Computed values

Crystal & Space group & System & Method & Remark & Result \\
\hline
zinc-blende SiGe & - & substitutional Cu impurity at the Si site (Cu_Si), ordered phase of the alloy, minimum-energy defect configuration at each q & DFT-HSE06 & the spin is unsure; it may have changed its form; not checked against measurements & Fermi level above EV at which the stable charge state changes between 0 and -1, for the lowest-energy defect orientation at -1% strain under uniaxial stress along [110] 0.288 eV; Fermi level above EV at which the stable charge state changes between 0 and -1, for the lowest-energy defect orientation at +1% strain under uniaxial stress along [110] 0.285 eV \\
diamond-cubic Ge & Fd-3m, no. 227 & substitutional Mn (Mn_Ge), lowest-energy configuration for each charge state & DFT-HSE06 & it may have changed its form & Fermi level above EV at which the stable charge state changes between -1 and -2, for the lowest-energy defect orientation at -1% strain under uniaxial stress along [110] 0.359 eV \\